With DFT-PBEsol, we obtain for W2CrSi2C5 (space group P3m1) (on the lattice of W2HfSi2C5) a density of states within about 0.2 eV of the Fermi level of 0.420 states/eV per atom, a spin polarisation near the Fermi level of 2.78 % and a largest spin moment on one atom of 1.397 μB. Calculations on Ni6SiSb (space group #123) with DFT-HSE06 yield a lowest optical phonon at the zone centre (negative if imaginary) of 118.6 cm⁻¹. With SOGGA, we obtain for Ba2MgCdZn2Se6 (space group C2/m) (remark: doubtful) a hole mass (harmonic mean over directions) of 0.437 m_e. With DFT (LDA), we obtain for Ni2Cu2InSn (space group #107) (remark: doubtful: it includes the strain energy of another functional's geometry) a formation energy of -0.09 eV/atom.